Computed values

At the r2SCAN level, a (210) slab of TiCoAs (Pnma) (outermost layer As, subsurface Ti) shows a directionally averaged tensile surface stress of 2.3 N/m.

According to r2SCAN, a (111) slab of Th$_{3}$In$_{5}$ (Cmcm) (outermost layer Th, subsurface Th and 3 In) has a directionally averaged tensile surface stress of 1.1 N/m.

At the r²SCAN+rVV10 level, a (101) slab of Pb(AsF$_{6}$)F (P$\bar{1}$) (outermost layer F, subsurface Pb and F) shows a directionally averaged tensile surface stress of 0.2 N/m.

At the r2SCAN level, a (010) slab of BaRuO$_{4}$F (P$\bar{1}$) (outermost layer O, subsurface O) shows a directionally averaged tensile surface stress of 0.0 N/m.

At the r2SCAN level, the (100) surface of Fe3AlSi2 (P4/mmm) (ending in half a plane of Fe over AlSi2) shows a directionally averaged tensile surface stress of 1.1 N/m.

At the r2SCAN level, a (101) slab of Zr$_{4}$NbC$_{4}$ (I4/m) (outermost layer Zr, subsurface C, Zr and C) shows a directionally averaged tensile surface stress of 0.7 N/m.

According to r2SCAN, a (011) slab of pseudobrookite-type Al$_{2}$TiO$_{5}$ (outermost layer O, subsurface TiO) has a directionally averaged tensile surface stress of 1.9 N/m.

At the r²SCAN+rVV10 level, a (001) slab of Ba$_{2}$HfTe$_{2}$S$_{2}$ (I4/mmm) (outermost layer Te, subsurface Ba) shows a directionally averaged tensile surface stress of 0.4 N/m.

According to r²SCAN+rVV10, a (10$\bar{4}$) slab of ReO$_{2}$F$_{3}$ (P2$_{1}$/c) (outermost layer OF (out of ReO$_{2}$F$_{2}$), subsurface ReOF (out of ReO$_{2}$F$_{2}$) and F) has a directionally averaged tensile surface stress of 0.0 N/m.

According to r2SCAN, a (0001) slab of LaScRh$_{2}$Ga$_{2}$ (P$\bar{3}$m1) (outermost layer half a layer of La, subsurface Ga) has a directionally averaged tensile surface stress of -0.1 N/m.

At the r2SCAN level, a (001) slab of Pb$_{2}$UTeO$_{8}$ (P2$_{1}$/c) (outermost layer O, subsurface Pb) shows a directionally averaged tensile surface stress of 0.4 N/m.

According to r2SCAN, a (010) slab of Cu$_{2}$O (Cmcm) (outermost layer Cu, subsurface O) has a directionally averaged tensile surface stress of 0.1 N/m.

According to r²SCAN+rVV10, a (010) slab of CsP$_{7}$ (Pbcm) (outermost layer P, subsurface 2 P) has a directionally averaged tensile surface stress of 0.1 N/m.

At the r2SCAN level, a (10$\bar{1}$0) slab of ZrRuSi (P$\bar{6}$2m) (outermost layer Zr, subsurface Si) shows a directionally averaged tensile surface stress of 4.0 N/m.

According to r2SCAN, a (0001) slab of η-MgZn$_{2}$ (P6$_{3}$/mmc) (outermost layer half a layer of Zn, subsurface Mg) has a directionally averaged tensile surface stress of 1.4 N/m.

At the r2SCAN level, a (0001) slab of Nb$_{5}$N$_{6}$ (P6$_{3}$/mcm) (outermost layer half a layer of Nb, subsurface 3 N) shows a directionally averaged tensile surface stress of -0.1 N/m.